Computed values

Calculations on a Ga atom (bonded to 4 O at 1.83 to 1.89 Å) in amorphous ternary oxide containing indium and gallium in a mole ratio of 3 to 1 (quenched sample no. 8, free of defects) with HSE06 on r2SCAN geometries (remark: such values missed their lab check; a learned potential made the glass) yield a quadrupole coupling C_Q of ⁷¹Ga of 25.8 MHz.
With HSE06 on r2SCAN geometries, we obtain for a Ga atom (bonded to 4 O; 3.82 Å from the defect) at an O vacancy with one H 3.6 Å away (charge -1; as H on metal; the missing O was bonded to 1 Ga and 3 Zn; the metals nearest to the vacant site are Zn at 1.2 Å, Ga at 1.6 Å, Zn at 2.4 Å, Ga at 3.0 Å and Ga at 3.5 Å) in amorphous InGaZnO_x (In/Ga/Zn molar ratio 1/3/2) (remark: such values missed their lab check; a learned potential made the glass; metals trap two of the electrons, and in HSE06 such forms are almost never as stable as charge +1; the sign means little, as η is near 1) a quadrupole coupling C_Q of ⁷¹Ga of -15.0 MHz.
Calculations on a Ga atom (with a share of the trapped electrons; neighbours O at 1.95, 1.96, 2.00 and 2.05 Å; nearest metal Ga at 2.46 Å; 1.81 Å from the defect) at an O vacancy (charge 0; the missing O was bonded to 3 Ga and 1 Zn; nearest metals Ga at 1.6 Å, Ga at 1.8 Å, Ga at 2.1 Å, Zn at 2.7 Å and Ga at 3.5 Å) in amorphous ternary oxide containing gallium and zinc in a mole ratio of 5 to 1 with r2SCAN (remark: such values missed their lab check; a learned potential made the glass) yield a quadrupole coupling C_Q of ⁷¹Ga of 16.5 MHz and a field-gradient asymmetry η of 0.45.
With r2SCAN, we obtain for a Ga atom (bonded to 4 O; 3.97 Å from the defect) at interstitial H (charge -1; as H on metal; nearest metals Zn at 1.6 Å, Zn at 1.8 Å, Ga at 2.8 Å, Zn at 2.9 Å and Zn at 2.9 Å) in amorphous ternary oxide containing gallium and zinc in a mole ratio of 1 to 1 (remark: such values missed their lab check; a learned potential made the glass; usually not the lowest form at this charge; the sign means little, as η is near 1) a quadrupole coupling C_Q of ⁷¹Ga of -21.5 MHz and a field-gradient asymmetry η of 0.90.
Calculations on a Ga atom (bonded to 4 O; 1.72 Å from the defect) at an O vacancy with two H 3.4 and 5.8 Å away (charge +2; as one H on metal and a hydroxyl; the missing O was bonded to 2 Ga and 1 Zn; the metals nearest to the vacant site are Ga at 1.7 Å, Ga at 2.0 Å, Zn at 2.2 Å, Ga at 3.3 Å and Zn at 3.4 Å) in amorphous ternary oxide containing gallium and zinc in a mole ratio of 2 to 1 with r2SCAN (remark: such values missed their lab check; a learned potential made the glass; includes a lasting rearrangement of the glass) yield a quadrupole coupling C_Q of ⁷¹Ga of -20.2 MHz and a field-gradient asymmetry η of 0.88.
With LAK on r2SCAN geometries, we obtain for a Ga atom (bonded to 5 O; 3.25 Å from the defect) at an O vacancy (charge +2; the missing O was bonded to 3 In; nearest metals In at 2.7 Å, In at 2.7 Å, Ga at 2.8 Å, In at 2.9 Å and In at 3.2 Å) in amorphous ternary oxide containing indium and gallium in a mole ratio of 1 to 1 (remark: such values missed their lab check; a learned potential made the glass) a quadrupole coupling C_Q of ⁷¹Ga of -17.7 MHz.
With HSE06 on r2SCAN geometries, we obtain for a Ga atom (bonded to 4 O at 1.80 to 1.98 Å) in amorphous In-Ga-Zn oxide (In:Ga:Zn = 1:4:1) (defect-free, quenched sample 6) (remark: such values missed their lab check; a learned potential made the glass) a quadrupole coupling C_Q of ⁷¹Ga of 29.4 MHz.
Calculations on a Ga atom (bonded to 4 O; 3.72 Å from the defect) at an O vacancy (charge +2; the missing O was bonded to 1 In and 2 Ga; nearest metals Ga at 2.0 Å, Ga at 2.3 Å, In at 2.5 Å, Ga at 2.9 Å and Ga at 3.1 Å) in amorphous ternary oxide containing indium and gallium in a mole ratio of 1 to 2 with HSE06 on r2SCAN geometries (remark: such values missed their lab check; a learned potential made the glass) yield a quadrupole coupling C_Q of ⁷¹Ga of -30.3 MHz.
Calculations on a Ga atom (bonded to 4 O; 2.89 Å from the defect) at interstitial H (charge +1; as a hydroxyl; nearest metals Zn at 2.4 Å, Zn at 2.4 Å, Zn at 2.7 Å, In at 2.8 Å and Ga at 2.9 Å) in low-density amorphous structure of InGaZnO4 at 5.24 grams per cubic centimetre with HSE06 on r2SCAN geometries (remark: such values missed their lab check; a learned potential made the glass; includes a lasting rearrangement of the glass) yield a quadrupole coupling C_Q of ⁷¹Ga of 18.3 MHz.
With HSE06 on r2SCAN geometries, we obtain for a Ga atom (bonded to 4 O at 1.81 to 1.87 Å) in amorphous In-Ga-Zn oxide (In:Ga:Zn = 1:1:2) (defect-free, quenched sample 7) (remark: such values missed their lab check; a learned potential made the glass) a quadrupole coupling C_Q of ⁷¹Ga of 19.3 MHz.
With HSE06 on r2SCAN geometries, we obtain for a Ga atom (bonded to 5 O; 3.10 Å from the defect) at an O vacancy with one H 3.0 Å away (charge -1; as H on metal; the missing O was bonded to 3 Ga; the metals nearest to the vacant site are Ga at 1.4 Å, Ga at 1.7 Å, Ga at 2.2 Å, Ga at 3.5 Å and Ga at 3.5 Å) in amorphous ternary oxide containing indium and gallium in a mole ratio of 1 to 5 (remark: such values missed their lab check; a learned potential made the glass; metals trap two of the electrons, and in HSE06 such forms are almost never as stable as charge +1; includes a lasting rearrangement of the glass) a quadrupole coupling C_Q of ⁷¹Ga of 9.4 MHz.
With r2SCAN, we obtain for a Ga atom (bonded to 5 O; 2.96 Å from the defect) at interstitial H (charge +1; as a hydroxyl; nearest metals Ga at 2.3 Å, Zn at 2.5 Å, In at 2.6 Å, Ga at 3.0 Å and In at 3.2 Å) in amorphous In-Ga-Zn oxide (In:Ga:Zn = 2:3:1) (remark: such values missed their lab check; a learned potential made the glass) a quadrupole coupling C_Q of ⁷¹Ga of 31.4 MHz and a field-gradient asymmetry η of 0.38.
Calculations on a Ga atom (bonded to 4 O; 2.52 Å from the defect) at interstitial H (charge -1; as a hydroxyl; nearest metals Ga at 2.4 Å, Ga at 2.5 Å, Zn at 2.5 Å, In at 2.7 Å and In at 2.7 Å) in amorphous In-Ga-Zn oxide (In:Ga:Zn = 3:2:1) with HSE06 on r2SCAN geometries (remark: such values missed their lab check; a learned potential made the glass; it may ionize in a larger cell; metals trap two of the electrons, and in HSE06 such forms are almost never as stable as charge +1) yield a quadrupole coupling C_Q of ⁷¹Ga of 19.2 MHz.
With r2SCAN, we obtain for a Ga atom (bonded to 4 O at 1.80 to 1.92 Å) in amorphous InGaZnO_x (In/Ga/Zn molar ratio 3/1/1) (quenched sample no. 7, free of defects) (remark: such values missed their lab check; a learned potential made the glass) a quadrupole coupling C_Q of ⁷¹Ga of 24.2 MHz and a field-gradient asymmetry η of 0.19.
With HSE06 on r2SCAN geometries, we obtain for a Ga atom (with a share of the trapped electrons; neighbours O at 1.88, 2.01, 2.02 and 2.04 Å; nearest metal Ga at 2.64 Å; 1.94 Å from the defect) at an O vacancy with one H 2.1 Å away (charge -1; as H on metal; the missing O was bonded to 2 Ga and 1 Zn; the metals nearest to the vacant site are Ga at 1.6 Å, Zn at 1.9 Å, Ga at 1.9 Å, Ga at 2.7 Å and Zn at 3.4 Å) in amorphous In-Ga-Zn oxide (In:Ga:Zn = 2:1:1) (remark: such values missed their lab check; a learned potential made the glass; it may ionize in a larger cell; metals trap two of the electrons, and in HSE06 such forms are almost never as stable as charge +1) a quadrupole coupling C_Q of ⁷¹Ga of 20.6 MHz and a field-gradient asymmetry η of 0.82.
With LAK on r2SCAN geometries, we obtain for a Ga atom (bonded to 5 O; 2.78 Å from the defect) at interstitial H (charge -1; as a hydroxyl; nearest metals In at 2.6 Å, In at 2.6 Å, In at 2.6 Å, Ga at 2.8 Å and In at 2.9 Å) in amorphous ternary oxide containing indium and gallium in a mole ratio of 2 to 1 (remark: such values missed their lab check; a learned potential made the glass; it may ionize in a larger cell; metals trap two of the electrons, and in HSE06 such forms are almost never as stable as charge +1) a quadrupole coupling C_Q of ⁷¹Ga of -6.5 MHz.